{"compound": "an antiparallel bilayer of CdI2-type ZnCl2 on H-MoTe2 in AbA AcB stacking", "system": "sites lettered from the bottom, anions in capitals, strained to a common lattice", "method": "r2SCAN+rVV10", "remark": "not checked against measurements", "energy relative to AbA BaC stacking [meV per unit cell]": 55.50, "interlayer spacing between the facing atomic planes [Å]": 3.971, "electrostatic potential step (vacuum above minus below) [mV]": 71.2}